First-principles data

Crystal & Space group & Case & Functional & Remark & Result \\
\hline
Zr interstitial in a-TiN & - & relaxation started from the biggest holes in the network, averaged over sites & r²SCAN & a learned potential made the glass & Bader charge of Zr (at rest) 1.80 e; Bader volume of Zr (at rest) 12.3 Å³; magnetic moment of Zr (at rest) 0.0 μB; distance from Zr to its nearest atom (at rest) 2.10 Å \\
hydroxylated monoclinic ZrO2(001), with 7.5 bridging OH per nm² & - & surface Zr atom (bonded to 6 O; 1.2 Å below the surface's top heavy atom; one of 4 alike) & r2SCAN on r2SCAN+rVV10 geometries & - & Bader charge of Zr (ground state) 2.62 e; Bader charge of Zr (with the core hole, counting its charge) 2.68 e \\
bare CoSi2(111), ending in a Si-Co-Si trilayer & - & Zr atom (bonded to 3 N and 5 C) of intact adsorbed ZrCp(NMe2)3, coverage 0.91 per nm² & r2SCAN on r2SCAN+rVV10 geometries & - & Bader charge of Zr (ground state) 2.06 e; Bader charge of Zr (with the core hole, counting its charge) 1.65 e; adsorbate's gain of Bader electrons with the core hole (which overstates the charge transfer) 1.16 \\
hydroxyl-terminated hexagonal La₂O₃(0001) with a surface OH density of 10.0 nm⁻² & - & Zr atom (in C9H17N2Zr; bonded to 2 N and 5 C, and to 2 O of the surface) of the adsorbed product of the step O-H* + ZrCp(NMe2)3 → O-Zr(C5H5)(NMe2)2* + HNMe2, surface coverage 0.83 nm⁻² & r2SCAN on r2SCAN+rVV10 geometries & one of several forms of this termination; the surface is metastable, as it has a lower form; the product may have lower forms & Bader charge of Zr (ground state) 2.41 e \\
clean α-Al₂O₃(0001) & - & Zr atom (in C6H18N3Zr; bonded to 3 N, and to 3 O of the surface) of reacted ZrCp(NMe2)3 (split into C6H18N3Zr (on Al and O) and C5H5 (on Al)), surface coverage 0.73 nm⁻² & r2SCAN on r2SCAN+rVV10 geometries & other products may be lower & Bader charge of Zr (ground state) 2.50 e \\
α-cristobalite SiO₂(101) slab with single (Q3) silanols at a coverage of 4.9 nm⁻² & - & Zr atom (in Cl3H2HfO3Zr; bonded to 3 O, and to 2 O of the surface) of the adsorbed product of the step Zr-O-H* + HfCl4 → Zr-O-HfCl3* + HCl (earlier: ZrCl4 binds at O-H and loses Cl as HCl, then H2O replaces the grafted group's Cl with OH, releasing HCl (three times)), surface coverage 0.61 nm⁻² & r2SCAN on r2SCAN+rVV10 geometries & the product may have lower forms & Bader charge of Zr (ground state) 2.65 e; Bader charge of Zr (with the core hole, counting its charge) 2.72 e; adsorbate's gain of Bader electrons with the core hole (which overstates the charge transfer) 0.35 \\
amorphous Si₃N₄ bearing 4.3 NH₂ groups and 4.3 NH groups per square nanometer & - & Zr atom (bonded to 4 Cl, and to 2 N of the surface) of intact adsorbed ZrCl4, surface coverage 0.86 nm⁻² & r2SCAN on r2SCAN+rVV10 geometries & one small patch, and a learned potential made the glass; the surface is metastable, as it has a lower form & Bader charge of Zr (ground state) 2.42 e \\
lone zirconium atom on a free-standing one-layer 1H-MoS₂ membrane with a top-side S vacancy dimer & - & in its adsorbed configuration, reached from the upper face & r2SCAN+rVV10 & - & Bader charge of Zr 1.36 e; Hirshfeld moment of Zr 0.00 μB; net spin moment 0 μB; shortest Zr-Mo distance 2.73 Å; shortest Zr-S distance 2.81 Å \\
C & Fd3̄m & Zr on C's site at the coherent twin boundary on (111), charge state 0 & r²SCAN & - & Bader charge of Zr (on the site nearest the fault plane) 1.83 e; distance from Zr to its nearest atom (on the site nearest the fault plane) 1.896 Å; Bader charge of Zr (far from the fault) 1.80 e; distance from Zr to its nearest atom (far from the fault) 1.886 Å; relaxation volume (far from the fault) 16.3 Å³ \\
Mo(110), with half a layer of O in threefold hollows (2×1) & - & Zr atom (bonded to 4 N, and to 2 O of the surface) of intact adsorbed Zr(NMe2)4, coverage 0.89 per nm² & r2SCAN on r2SCAN+rVV10 geometries & partly dissociated, with a bond stretched by over 18% & Bader charge of Zr (ground state) 2.44 e; Bader charge of Zr (with the core hole, counting its charge) 2.22 e; adsorbate's gain of Bader electrons with the core hole (which overstates the charge transfer) 0.89 \\
HfZrO4 & Pc & Sb on Hf's site, polar orthorhombic phase, Hf and Zr in alternate (001) planes, charge +1, atom: Zr with 7 O at 2.02 to 2.32 Å, 3.5 Å from the defect & r²SCAN & - & Bader charge of Zr (ground state) 2.68 e; change in the Bader charge of Zr (from the perfect crystal) 0.01 e \\
Zr adatom on free-standing graphene with a divacancy having 4 edge C atoms substituted by O & - & relaxed adsorption geometry & r2SCAN+rVV10 & - & Bader charge of Zr 2.30 e; Hirshfeld moment of Zr 0.00 μB; net spin moment 0 μB; shortest Zr-O distance 2.01 Å; shortest Zr-C distance 2.22 Å \\
SiC & P6₃mc & Zr on Si's site at the quadruple Shockley stacking fault (4,4) on (0001), 4H polytype, Zhdanov notation read towards the Si face, charge state 0 & r2SCAN (VASP) & - & Bader charge of Zr (on the site nearest the fault plane) 2.0 e; shortest Zr-C distance (on the site nearest the fault plane) 2.106 Å; displacement of Zr off its site (on the site nearest the fault plane) 0.00 Å; Bader charge of Zr (far from the fault) 2.0 e; shortest Zr-C distance (far from the fault) 2.108 Å; displacement of Zr off its site (far from the fault) 0.07 Å \\
Ge & P63/mmc & Zr on Ge's site at the I3 (T2) stacking fault on (0001), charge 0 & r2SCAN (VASP) & - & Bader charge of Zr (on the site nearest the fault plane) 1.5 e; shortest Zr-Ge distance (on the site nearest the fault plane) 2.607 Å; displacement of Zr off its site (on the site nearest the fault plane) 0.04 Å; Bader charge of Zr (far from the fault) 1.4 e; shortest Zr-Ge distance (far from the fault) 2.580 Å; displacement of Zr off its site (far from the fault) 1.10 Å \\
a-ZrO₂ with Pt(111) top and bottom electrodes & - & Zr atom (bonded to 6 O at 2.00 to 2.27 Å; 3.9 Å into the amorphous ZrO2 from the electrode's outer plane) in a stack & r²SCAN & one small model of the interface & Bader charge of Zr (ground state) 2.67 e; gain of electrons on the atom with a core hole (in the bands within about 1 eV of the Fermi level) 0.14 \\
orthorhombic Hf₀.₅Zr₀.₅O₂ capacitor with W(001) electrodes & - & Zr atom (bonded to 7 O at 2.08 to 2.29 Å; 5.1 Å into the orthorhombic Hf0.5Zr0.5O2 from the electrode's outer plane that the polarization points towards) in a stack & r²SCAN & one small model of the interface & Bader charge of Zr (ground state) 2.69 e \\
gaseous (cyclopentadienyl)tris(dimethylamido)zirconium (ZrCp(NMe2)3) & - & Zr atom (bonded to 3 N and 5 C), free molecule & r2SCAN on r2SCAN+rVV10 geometries & - & Bader charge of Zr (ground state) 2.29 e; Bader charge of Zr (with the core hole, counting its charge) 2.16 e \\
AlRh & Pm3̄m & Zr on Rh's site at the antiphase boundary on (110), R = 1/2[11̄1], after in-plane sliding away from the ideal structure & r²SCAN & - & Bader charge of Zr (on the site nearest the fault plane) 1.22 e; distance from Zr to its nearest atom (on the site nearest the fault plane) 2.726 Å; Bader charge of Zr (far from the fault) 1.12 e; distance from Zr to its nearest atom (far from the fault) 2.728 Å; relaxation volume (far from the fault) 12.4 Å³ \\
AlP & F-43m & Zr on Al's site at the intrinsic stacking fault on (111), charge +1 & r2SCAN (VASP) & - & Bader charge of Zr (on the site nearest the fault plane) 1.9 e; shortest Zr-P distance (on the site nearest the fault plane) 2.515 Å; displacement of Zr off its site (on the site nearest the fault plane) 0.09 Å; Bader charge of Zr (far from the fault) 1.9 e; shortest Zr-P distance (far from the fault) 2.513 Å; displacement of Zr off its site (far from the fault) 0.01 Å \\
orthorhombic Hf0.5Zr0.5O2 between TiN(111) electrodes with 5.6 more O per nm² & - & Zr atom (bonded to 6 O at 2.00 to 2.58 Å and 1 Cl at 2.52 Å; bonded to the added Cl; 2.9 Å into the orthorhombic Hf0.5Zr0.5O2 from the electrode's outer plane that the polarization points away from) at Cl on O's site (1.6 Å into the orthorhombic Hf0.5Zr0.5O2 from the electrode's outer plane that the polarization points away from) in a stack & r²SCAN & one small model of the interface; the oxide has a head-to-head domain wall & Bader charge of Zr (ground state) 2.59 e \\
zircon (ZrSiO₄) & - & V_{O} center, charge 0, atom: Zr with 7 O at 2.11 to 2.28 Å, 2.3 Å from the defect & r²SCAN & the vacancy's electrons may be shared out unevenly & Bader charge of Zr (ground state) 2.66 e; change in the Bader charge of Zr (from the perfect crystal) -0.09 e \\